Computed values

| compound | symmetry | case | functional | remark | result |
|---|---|---|---|---|---|
| orthorhombic ZnCd₃SSe₃ | Amm2, orthorhombic | - | PBEsol | - | bulk modulus K 56 GPa |
| tetragonal Al₅NiPt₂Ru₂ | P4/mmm, tetragonal | - | r²SCAN-L | - | density of states within about 0.4 eV of the Fermi energy 0.395 states/eV per atom |
| tetragonal Zn₃Cu₂Ta | P4/mmm, tetragonal | neutral Cu-on-Ta antisite defect, 24-atom cell, from the pure elements | GAM | - | energy of formation 0.66 eV |
| orthorhombic Sn₂CdMg₃O₈ | Imm2, orthorhombic | substitutional N impurity at the O site (next to 1 Cd, 2 Mg and 1 Sn), 1 in 16 | rev-vdW-DF2 | doubtful | calculated largest energy gap near the Fermi level 0.604 eV |
| tetragonal RhLaSiN | P4/nmm, tetragonal | - | PBEsol+DMFT | - | largest screened d-shell local moment in the paramagnetic phase 0.045 Bohr magnetons; largest instantaneous d-electron local moment 1.161 Bohr magnetons; mass enhancement m*/m 1.021 |
| tetragonal AgMgSr₂ | P4/mmm, tetragonal | (110)-oriented surface, 11.1 Å film | HSE03+SOC | - | vacuum work function 2.63 eV |
| tetragonal SrRbCl₃ | P4/mbm, tetragonal | - | HSE06 | - | bulk modulus K 21 GPa |
| trigonal Ag₂HPO₄ (silver hydrogen phosphate) | P3₁12, trigonal | substitutional Cd impurity at the Ag site (5-fold site), 1 in 6 | HSE06 | - | calculated largest energy gap near the Fermi level 1.546 eV; calculated E_gap (HOMO-LUMO) 0.000 eV |
| monoclinic In₅Ag₄ | C2/m, monoclinic | substitutional Zn impurity at the In site (10-fold site), 1 in 15 | LDA | - | density of states within about 0.4 eV of the Fermi energy 0.303 states/eV per atom |
| tetragonal GaAu₂Sb | I4̄2d, tetragonal | - | r2SCAN | - | calculated band gap 0.00 eV |
| monoclinic TiNb₂HfO₈ | Pm, monoclinic | substitutional N impurity at the O site (site 4 of 8), 1 in 16 | r2SCAN | doubtful | energy of substitution 2.34 eV |
| hexagonal GaAg₃Au₃ | P6₃/m, hexagonal | substitutional Pb impurity at the Ga site, 1 in 4 | r2SCAN | - | cell parameter a 7.699 Å; unit-cell edge length c 4.801 Å; ⟨d_NN⟩ (dopant site, 12-fold coordination) 2.980 Å; lattice volume change on a per-atom basis 2.523 % |
| monoclinic BiSO₃F | P2₁/m, monoclinic | (010)-oriented surface, 10.6 Å film | PBEsol | - | ionization potential 6.28 eV |
| orthorhombic TlK₂Cl₃ | Immm, orthorhombic | - | r²SCAN+rVV10 | - | calculated largest energy gap near the Fermi level 4.269 eV; calculated E_gap (HOMO-LUMO) 4.269 eV |
| NbPdSi | Pnma | - | rev-vdW-DF2 | - | density of states within about 0.4 eV of the Fermi energy 0.569 states/eV per atom |
| SrPd2GeP | I4mm | neutral P-on-Pd antisite, 25-atom cell | r2SCAN | - | avg. 1NN radial relaxation around the defect (+ outward, − inward) 0.170 Å; largest atomic shift in the host crystal 0.377 Å |
| tetragonal Ni₂PdCo | P4/mmm, tetragonal | - | HSE06 | - | net spin moment 0.97 μB per atom |
| Cs3PoSe | P-6 | As substituting for Po (site 2 of 2), 1 in 6 | r²SCAN+D3(BJ) | - | energy of substitution 2.65 eV |
| orthorhombic BaSrCdPBi | Cmc2₁, orthorhombic | (110)-oriented surface, 13.3 Å film | HSE06 | - | electron affinity 2.00 eV |
| rhombohedral Hf₂BiNaO₆ | R3, rhombohedral | neutral Na-on-Hf antisite defect (site 2 of 2), 40-atom cell | PBEsol | - | cell spin magnetic moment 1 Bohr magnetons; largest local spin magnetic moment μ_spin 0.177 Bohr magnetons |
| BaRuPF | P4/nmm | (101) surface, 11.2 Å film | r2SCAN | - | mean distance to the closest neighbouring atom 2.437 Å; separation of the film's two opposite outermost atomic planes 9.916 Å; closest atom–atom distance 2.261 Å |
| Co2AgCu2 | R-3m | Li substituting for Ag, 1 in 7 | r2SCAN | - | density of states within about 0.4 eV of the Fermi energy 0.529 states/eV per atom; near-E_F spin polarization -50.71 %; cell spin magnetic moment 25.21 Bohr magnetons; largest local spin magnetic moment μ_spin 1.929 Bohr magnetons |
| monoclinic Al₂AgCuO₄ | P2/m, monoclinic | - | LDA | - | calculated band gap 1.52 eV |
| tetragonal CuAg₃Au₁₂ | P4/mmm, tetragonal | neutral Cu-on-Ag antisite defect (site 1 of 2), 32-atom cell, from the pure elements | PET-OMAD-S (machine-learned potential) | - | energy of formation 0.13 eV |